Computed values

| Formula | Case | Method | Remark | Energy of the equally strained parent crystal relative to the unstrained bulk monoclinic (P21/c) phase [meV per cation] |
|---|---|---|---|---|
| freestanding Hf0.5Zr0.5O2 membrane with (001) faces and 6 cation layers, derived from the polar oIII polymorph (Pca2_1) | polar axis c, Hf and Zr in alternate planes, at +3% biaxial strain, with 1 × (OH⁻ added on the positive face and H⁺ added on the negative face) per 28 Å² cell | r²SCAN on r²SCAN+rVV10 geometries | not checked against measurements | 121.7 |
| freestanding HfO2 membrane with (011) faces and 8 cation layers, derived from the polar oIII polymorph (Pca2_1) | unpassivated film, in-plane lattice biaxially strained by -3%, c is the polar axis | LDA on r²SCAN+rVV10 geometries | not checked against measurements | 87.9 |
| freestanding ZrO2 membrane with (010) faces and 6 cation layers, derived from the polar oIII polymorph (Pca2_1) | unpassivated film, in-plane lattice biaxially strained by +3%, c is the polar axis | LDA on r²SCAN+rVV10 geometries | not checked against measurements | 153.8 |